Formula & Space group & Functional & Volume [Å³/atom] \\
\hline
monoclinic AlLa₂Ni₂Zn₃ & Cm & r2SCAN meta-GGA & 18.6 \\